Computed values

crystal  symmetry  functional  remark  volume per atom [Å3/atom]
AlPTe2Se2  P1  vdW-DF3-opt1  doubtful: it relaxed to a cell whose proportions differ from the given one's by over 8%  28.3